Calculated properties

* RbPS$_{3}$ [No. 71], neutral v$_\text{P}$ center, 40-atom supercell, elemental reference states: HSE06 E$_{form}$ 2.2 eV
* TiNb2Mo [F-43m], (110) surface, 6.8 Å film: PBEsol DOS near E$_{F}$ (about ±0.2 eV) 1.385 states/eV per atom
* HgCuAgGeS$_{4}$ [No. 82], Ni$_\text{Cu}$ center, site fraction 1/4: LDA net magnetic moment of the simulation cell (spin only) 1.072 Bohr magnetons, maximum spin magnetic moment on a single atom 0.697 Bohr magnetons
* Al4N2PSb [Cm]: r2SCAN (remark: doubtful: the cells may differ in a second way, such as a distortion that only some of them made, so their differences needn't come from the stated change) density ρ 3.744 g/cm³, average nearest-neighbor distance ⟨d$_{NN}$⟩ 2.057 angstrom, Sb–neighbour distance averaged over the 4 closest atoms 3.008 angstrom